First-principles data

YbTl3 [Pm-3m]; isotropic Eliashberg theory in PBEsol; Tc (isotropic Migdal–Eliashberg) 0.3 K
AgPtSr2P2 [No. 51]; r2SCAN+rVV10; average volume per atom 22 Å³/atom
Ga2CaN2 [No. 166]; HSE; theoretical energy gap 2.4 eV
KTl(CN)4 (potassium tetracyanothallate(III)) [No. 65]; r²SCAN; total magnetic moment per atom 0.0 μ_B/atom
AlOBr (aluminium oxybromide) [No. 14]; r2SCAN+rVV10; highest Γ-point phonon frequency without LO–TO splitting 907 cm-1; position of the strongest Raman peak between 120 and 400 cm⁻¹ 173 cm-1; differential Raman cross-section per unit volume of the most intense peak between 120 and 400 cm⁻¹ 110.4 10⁻⁹ per cm and steradian; total Raman dS/dΩ (non-LO modes, 120–400 cm⁻¹) 195.1 10⁻⁹ per cm and steradian; integrated intensity of the strongest Raman peak between 120 and 400 cm⁻¹ relative to the whole spectrum 37 %
ReNb3 [No. 225]; GGA-PBEsol; average volume per atom 17 Å³/atom
RhCaH3 [No. 63]; r²SCAN; formation energy per atom -0.5 eV atom⁻¹
gamma-cuprous bromide; r2SCAN+rVV10; formation energy per atom -0.3 eV atom⁻¹; vs experiment: formation enthalpy = -105 kJ/mol (cubic)
PaPdBi [F-43m]; r2SCAN+rVV10; average volume per atom 25 Å³/atom
Cu4BaRaAs4 [No. 99]; r2SCAN, for the best-conducting or the mean polarisation (remark: above a zero of ε1 at 1.97 eV that is too damped to count); energy of the first plasmon for the polarisation of highest conductivity or averaged over polarisations 12.69 eV
PaP [Fm-3m]; r²SCAN; ρ_calc 9.82 g/cm3; decomposition energy ΔEd (compound minus competing phases) -263 meV/atom; atomization energy per atom 6.34 eV atom⁻¹; electronic DOS g(EF) 0.81 per eV per atom
NiCN2 [P63/mmc]; r²SCAN; ρ_calc 4.18 g/cm3; decomposition energy ΔEd (compound minus competing phases) 48 meV/atom; atomization energy per atom 5.42 eV atom⁻¹